Q: What does r2SCAN with HSE06 band edges give for Sc3Si5 on Si(110), with segregated Pd (remark: this method failed its lab check)?
A: The Ec − EF at the interface is 0.68 eV and the EF − Ev at the interface is 0.44 eV.

Q: What does r2SCAN with HSE06 band edges give for Hf5Si3/Si(001), with Ga segregated at the interface (remark: this method failed its lab check)?
A: The Ec − EF at the interface is 0.33 eV and the EF − Ev at the interface is 0.78 eV.